First-principles data

Hf$_{2}$TiC$_{3}$(001) surface [Immm], 9.6 Å film
functional: DFT-PBEsol
E$_{vac}$ − E$_{F}$: 3.36 eV